DFT results

formula; space group; system; method; remark; result; measured
Ga2Te5; I4/m; point defect N(Te), lattice site 8h, frac. coords 0.19 0.33 0, in the growth limit where the defect forms most readily; r²SCAN+rVV10 with HSE06 band edges; -; "formation energy with Fermi level at valence band top (charge 0) 3.35 eV; formation energy with Fermi level at valence band top (charge -1) 3.37 eV"; -
β-Ga2O3; C2/m; Al on Ga's site next to C on O's site; r²SCAN; -; metastable transition level above valence band (+1/0) 1.40 eV; -
Ti3MoC4; R-3m; -; r²SCAN; -; "nearest neighbours (Ti–C) 2.16 Å; nearest neighbours (Mo–C) 2.17 Å"; -
α-BeBr2; -; (010) surface, Br-terminated, with Be beneath; r²SCAN+rVV10; -; surface energy 0.1 J/m2; -
BeGeAsP; I212121; (110) surface, P-terminated, with BeGe beneath and, on the other side, As-terminated, with BeGe beneath; r²SCAN; -; "mean surface energy 1.01 J/m²; empty surface states below conduction bottom 0.48 eV; mean tensile surface stress averaged over directions 0.6 N/m"; -
AgMgAsO4; I-4; point defect Li(Mg), assuming phase equilibrium with the bulk decomposition products; r²SCAN with HSE06 band edges; further charges may be stable; formation energy with Fermi level in mid gap 0.70 eV; -
ordered Hf0.25Zr0.75N; R-3m; (01-18) surface, HfZr3N4-terminated, with HfZr3N4 beneath; r²SCAN; -; surface energy 1.6 J/m2; -
alpha-NiMoO4; C2/m; (001) surface, terminated by O (out of 3 O), with Mo beneath, from the bulk band edges; r²SCAN+U; -; ionization energy 8.2 eV; -
antifluorite Rb2O; -; (110) surface, terminated by a half-occupied layer of Rb2O, with Rb2O beneath, from the bulk band edges; HSE06; -; ionization energy 2.7 eV; -
MgIn2N2; R-3m; (0001) surface, In-terminated, with N beneath; r²SCAN; -; outer atoms move out from slab middle (In) 0.02 Å; -
YSi2; P6/mmm; (0001) surface, terminated by a half-occupied layer of Si, with Y beneath; r²SCAN; -; work function 4.8 eV; YSi2 (phase not stated): work function 3.26 eV
Ni5AsTe2; I4/mmm; -; r²SCAN+rVV10; -; states at Fermi level with spin-orbit coupling 0.65 per eV per atom; -
beta-SnB4O7; -; point defect Sb(Sn), growth conditions most conducive to defect formation; r²SCAN with HSE06 band edges; further charges may be stable; formation energy with Fermi level in mid gap 1.46 eV; -
Bi2InS4Cl; C2/m; (20-3) surface, S-terminated, with a half-occupied layer of Cl, S and Bi beneath; r²SCAN+rVV10; -; surface energy 0.3 J/m2; -
V3PN; Cmcm; (100) surface, ending in V3PN over V3PN; r²SCAN; -; tensile surface stress averaged over directions 0.0 N/m; -
quadruple perovskite YCu3Mn4O12; -; (100) surface, terminated by 2 O, with 2 O and 4 Mn beneath; r²SCAN; -; work function 5.9 eV; -